Calculated properties

| formula | case | method | remark | result |
|---|---|---|---|---|
| Ir(111), with a quarter layer of O in fcc hollows (2×2) | P atom (in HP; bonded to H, and to O and 2 Ir of the surface) of reacted PH3 (split into HP (on Ir and O), OH (with O from the slab, with no bond to the surface) and H (on Ir)), coverage 0.98 per nm² | PBEsol ΔSCF on r²SCAN+rVV10 geometries | not checked against measurements; other products may be lower | phosphorus 2p3/2 core-electron binding energy shift (ΔCEBE) from P bonded to 3 H in gaseous PH3, after addition of the work function of the surface without adsorbate -0.57 eV |
| gas-phase reaction SiMe3(NEt2) → SiMe2(NEt2) + Me | - | a collision-limit estimate on PBE0-D3(BJ) | not checked against measurements | upper limit of log10 k∞ (k∞ in s⁻¹) at 200 °C -21.5; upper limit of log10 k∞ (k∞ in s⁻¹) at 300 °C -14.5; upper limit of log10 k∞ (k∞ in s⁻¹) at 400 °C -9.6 |
| gas-phase dissociation TaF5(NHMe2)⁻ → TaF4(NHMe2)⁻ (as loosely held pieces) + F | - | ωB97M-V//ωB97X-D3(BJ) | not checked against measurements | dissociation energy (T = 0 K) 5.73 eV |
| antipolar orthorhombic Pbca HfO2 with 3.12% uncompensated O vacancies on the O sites | relaxed lattice, Hf32O62 simulation cell | r²SCAN+rVV10 | - | ECN of Hf 6.6; d_mean(Hf), bond length 2.130 Å; ECN of O 3.4; d_mean(O), bond length 2.129 Å |
| amorphous phase of Si2N2O | reaction Si-O + H2 → Si-H + H-O of one molecule with one Si-O bond, single typical site: bond length 1.6 Å, Si under attack with 3 O and 1 N neighbors, departing O with 2 Si neighbors and a bond angle of 145° | r²SCAN on r²SCAN+rVV10 geometries | the same calculation in r2SCAN+rVV10 missed its lab check on reaction energies; a learned potential made the glass; the attacked bond doesn't fully break | product-state energy with the free molecule plus empty glass as the zero of energy (negative = more stable) 2.34 eV |
| gaseous GeCl2I2 | name: dichlorodiiodogermane | ωB97M-V//ωB97X-D3(BJ) | - | vertical ionization energy 9.90 eV |
| amorphous 1:3:2 indium-gallium-zinc oxide | Zn atom (bonded to 4 O; to 3 O without the defect; 3.06 Å from the defect) at an O vacancy (charge 0; the missing O was bonded to 3 In and 1 Ga; nearest metals Ga at 1.7 Å, In at 2.2 Å, In at 2.5 Å, In at 2.6 Å and Zn at 3.1 Å) | HSE06 on r²SCAN geometries | such values missed their lab check; a learned potential made the glass | nuclear quadrupole coupling constant C_Q of ⁶⁷Zn 21.4 MHz |
| clean copper (111) surface | reaction [C6H5S]* + HfCl4 → Cl* + [C6H5S]HfCl3 at a full inhibitor layer of benzenethiol (bound by PhSH → C6H5S* + ½ H2; 5.4 per nm²), less one molecule per cell,, 1.48 nm² supercell, gas pressure 10 Pa | transition-state theory on optB88-vdW//r²SCAN+rVV10 | not checked against measurements; from a constrained structure, not a true saddle; the products lie above the transition state; the top may be a constrained point on the way into the layer; with estimated vibrations | Arrhenius activation energy of the reaction from the adsorbed state at 250 °C 1.13 eV; log10 k_fwd (k_fwd in s⁻¹, adsorbed reactant) at 250 °C 1.9; log10 of the reaction probability per impingement at T = 250 °C -11.4 |
| InP | Bi substituting for P, uncharged | HSE06 (partly with r²SCAN force constants) + T-matrix and Boltzmann transport | the same calculation in r2SCAN missed its lab check | phonon thermal conductivity at 300 K and a defect density of 1 × 10¹⁷ cm⁻³ 70.0 W/(m·K); lattice thermal conductivity at 300 K for a defect concentration of 1 × 10¹⁸ cm⁻³ 61.7 W/(m·K); phonon thermal conductivity at 300 K and a defect density of 1 × 10¹⁹ cm⁻³ 44.3 W/(m·K); phonon thermal conductivity at 300 K and a defect density of 1 × 10²⁰ cm⁻³ 24.1 W/(m·K); lattice thermal conductivity at 300 K for a defect concentration of 1 × 10²¹ cm⁻³ 9.18 W/(m·K) |
| interstitial N at the metastable form of the coincidence interface of tetragonal MoSi2(110) with O-terminated α-quartz SiO2(0001) | one solute atom per 1.59 nm², matched at 9:7 surface cells, rotated by 19°, SiO2 strained by 4.4% and 4% | RPBE | not checked against measurements; an idealized interface, with no sites tried inside the SiO2; the partner has distorted; the clean interface may be only metastable | interstitial segregation energy from bulk MoSi2 at the lowest-energy segregation site (negative if exothermic) -3.90 eV |
| reaction Mo(N(CH3)2)4* → Mo(N(CH3)2)3* + N(CH3)2* on Si-terminated tetragonal MoSi2(112) | - | optB88-vdW//rev-vdW-DF2 | this method puts whole depositions too far uphill | reaction energy for separately adsorbed reactants and products -3.67 eV |
| adsorbed O3 on bare Ta(110) | coverage 0.81 per nm², reacted: split into 3 × O (on Ta), 2 O-O bonds opened | r²SCAN+rVV10 | this method missed its lab check | ΔE_ads, reactive, from the gas phase (exothermic < 0) -18.03 eV |
| the reaction AlH(CH3)2I* → Al(CH3)2I* + H* on Al-terminated θ-CuAl2(001) | - | RPBE//rev-vdW-DF2 | this method puts whole depositions too far uphill | reaction energy for separately adsorbed reactants and products 0.27 eV |
| 6-atom W cluster on the bare m-HfO2(-111) surface | most stable configuration found, no reaction with the surface | DFT (PBEsol) | the same calculation in r2SCAN+rVV10 missed its lab check | excess energy per atom relative to the bulk metal 2.81 eV; per-atom atomisation energy of the adsorbed cluster into gas-phase atoms, leaving the clean slab 6.33 eV |
| amorphous In-Ga-Zn oxide (In:Ga:Zn = 3:2:1) | Ga atom (bonded to 4 O; 3.35 Å from the defect) at an O vacancy (charge +2; the missing O was bonded to 2 In and 1 Ga; nearest metals In at 2.0 Å, In at 2.4 Å, Ga at 2.6 Å, Ga at 3.0 Å and Ga at 3.4 Å) | LAK on r²SCAN geometries | such values missed their lab check; a learned potential made the glass | quadrupole interaction constant C_Q of the ⁷¹Ga nucleus -11.5 MHz |
| B at the coincidence interface of Ru(0001) with Al-terminated α-Al2O3(0001) | substituting for Ru 1.5 Å from the interface plane, one solute atom per 0.76 nm², matched at 3:1 surface cells, rotated by 30°, Al2O3 strained by -1.6% and -1.6% | r2SCAN meta-GGA | not checked against measurements; an idealized interface, with no sites tried inside the Al2O3; the cell's two interfaces act on each other across the thin layer; a lower structure may exist | E_seg vs. interstitial solute in bulk Ru (E_seg < 0: segregation favored) -0.37 eV |